Computed values

Task: estimate the SevenNet-0 (machine-learned potential) result for a neutral Nb-on-Ti antisite in TiNb2MoN4 (P2/m) (32-atom cell, from the pure elements).
Answer: formation energy E_f 1.6 eV

Task: estimate the r²SCAN result for the strontium barium niobium oxide SrBaNb2O6 (P4/mmm).
Answer: mean density of states in a window of roughly ±0.4 eV centred on E_F 0.234 states/eV per atom